rev-vdW-DF2 predicts that Mo(N(CH3)2)3 adsorbed on Si-terminated hexagonal MoSi2(10-11) has a shortest Mo–Si bond length between adsorbate and surface of 2.42 Å, a nearest-neighbour distance from adsorbate Mo to surface Mo of 2.93 Å, a shortest N–Si bond length between adsorbate and surface of 1.82 Å, a d_max(Mo-N) within the adsorbate of 2.40 Å and a d_max(C-N) within the adsorbate of 1.48 Å.